Mg_Ga with added H near the a-HfO2/a-InGaZnO4 interface, at a depth of 3.1 Å in amorphous InGaZnO4 from interface 1
functional: HSE
remark: one site in one model; includes a wider rearrangement of the stack; not checked against measurements
H binding energy relative to interstitial H 5.8 Å into a-InGaZnO4, positive if bound, EF at the CBM of a-InGaZnO4: 0.38 eV